First-principles data

When FePtPdNi [Pmmm] is calculated with DFT (PBE), the density of states within about 0.2 eV of the Fermi energy is 0.797 states/eV per atom, the mean carrier speed at the Fermi energy is 3.230 10⁵ m/s, the spin polarisation of the electronic states near the Fermi level is -55.30 % and the maximum spin magnetic moment on a single atom is 3.285 μB.
We ran r2SCAN+D3(BJ) on orthorhombic LiSb2 [Cmcm, orthorhombic] ((100) plane strained biaxially by +1.5%) and found that its density of states within about 0.2 eV of the Fermi energy is 0.305 states/eV per atom.
When CaMnS3 [P63mc] (on the lattice of SrMnS3) is calculated with DFT (PBE) (remark: doubtful), the density of states within about 0.2 eV of the Fermi energy is 0.164 states/eV per atom and the spin polarisation of the electronic states near the Fermi level is -43.09 %.
We ran DFT-LDA on orthorhombic NbMoTiVSi4 [Pmm2, orthorhombic] ((010) plane strained biaxially by +1.2%) and found that its density of states within about 0.2 eV of the Fermi energy is 0.548 states/eV per atom, its E(ε) − E(0) is 2.651 meV/atom and its mean in-plane stress σ_∥ (positive = tensile) is 2.293 GPa.
When tetragonal TiVMnNi [P4mm, tetragonal] is calculated with DFT (PBEsol), the density of states within about 0.2 eV of the Fermi energy is 1.256 states/eV per atom and the mean carrier speed at the Fermi energy is 2.215 10⁵ m/s.
When monoclinic TaSi4C5 [Cm, monoclinic] is calculated with TPSS, the density of states within about 0.2 eV of the Fermi energy is 0.304 states/eV per atom.
We ran DFT (PBE) on ScNi2 [Fd-3m] (+1% biaxial strain in the (001) plane, other dimensions held) and found that its density of states within about 0.2 eV of the Fermi energy is 0.801 states/eV per atom, its E(ε) − E(0) is 2.611 meV/atom and its mean in-plane stress σ_∥ (positive = tensile) is 2.986 GPa.
When trigonal GeSi2C3 [P3m1, trigonal] is calculated with rev-vdW-DF2, the density of states within about 0.2 eV of the Fermi energy is 0.231 states/eV per atom.
When tetragonal Fe5Co4Pd [P4/m, tetragonal] (-2.4% [110] uniaxial strain, lateral dimensions fixed) is calculated with DFT (PBEsol), the density of states within about 0.2 eV of the Fermi energy is 0.923 states/eV per atom, the spin polarisation of the electronic states near the Fermi level is -68.97 %, the maximum spin magnetic moment on a single atom is 2.710 μB, the E(ε) − E(0) is 5.996 meV/atom and the σ_uniaxial (tensile > 0) is -6.943 GPa.
We ran rSCAN on ZrPtSi2 [Pmc21] (+2% uniaxial strain along [010]) and found that its density of states within about 0.2 eV of the Fermi energy is 0.450 states/eV per atom, its E(ε) − E(0) is 3.748 meV/atom and its σ_uniaxial (tensile > 0) is 3.650 GPa.
We ran PBE+D3(BJ) on WHfSe2Te2 [P-6m2] (+2% uniaxial strain along [11-20], other dimensions held) and found that its density of states within about 0.2 eV of the Fermi energy is 0.614 states/eV per atom, its E(ε) − E(0) is 1.451 meV/atom and its σ_uniaxial (tensile > 0) is 0.916 GPa.
When trigonal AlAgCu2 [P-3m1, trigonal] (using the NiAgCu2 cell parameters) is calculated with DFT (PBEsol) (remark: doubtful), the density of states within about 0.2 eV of the Fermi energy is 0.286 states/eV per atom, the Drude plasma energy ħω_p averaged over directions is 7.524 eV, the basal-plane Drude plasma energy ħω_p is 7.452 eV and the Drude plasma frequency for light polarized along c is 7.667 eV.
We ran LDA (VWN) on RuCoPtAg [Pmmm] (at 1.5 GPa) and found that its density of states within about 0.2 eV of the Fermi energy is 1.627 states/eV per atom, its mean carrier speed at the Fermi energy is 2.523 10⁵ m/s, its spin polarisation of the electronic states near the Fermi level is -18.79 % and its maximum spin magnetic moment on a single atom is 1.500 μB.
When WTaSe2Te2 [P-6m2] is calculated with DFT (PBE), the density of states within about 0.2 eV of the Fermi energy is 0.521 states/eV per atom.
When cubic Pt2MnGa [Fm-3m, cubic] (using the Co2MnGa cell parameters) is calculated with DFT (PBEsol), the density of states within about 0.2 eV of the Fermi energy is 0.649 states/eV per atom, the mean carrier speed at the Fermi energy is 4.180 10⁵ m/s, the spin polarisation of the electronic states near the Fermi level is -39.71 %, the C11 is 418.5 GPa, the C12 is 694.2 GPa and the C44 is 238.5 GPa.
When hexagonal TiMoRu6 [P-6m2, hexagonal] ((11-20) plane strained biaxially by +1.6%) is calculated with DFT (PBE), the density of states within about 0.2 eV of the Fermi energy is 1.312 states/eV per atom, the E(ε) − E(0) is 9.338 meV/atom and the mean in-plane stress σ_∥ (positive = tensile) is 6.625 GPa.